* AlLi₂ (Cmmm): SG4 D(E) averaged from about 0.2 eV below to about 0.2 eV above EF 0.279 states/eV per atom